r2SCAN meta-GGA predicts that Au$_{3}$YZn$_{2}$ (space group P6$_{3}$/mmc) has a crystal density of 12.12 g/cm³, an E$_{hull}$ (compound itself excluded from the hull) of 10 meV atom⁻¹, a cohesive energy (E$_{coh}$) of 3.46 eV atom⁻¹ and a DOS at E$_{F}$ of 0.32 per eV per atom. r2SCAN meta-GGA predicts that BaY$_2$NiO$_5$ (space group #71) has a crystal density of 6.15 g/cm³, an E$_{hull}$ (compound itself excluded from the hull) of 12 meV atom⁻¹ and a cohesive energy (E$_{coh}$) of 6.29 eV atom⁻¹.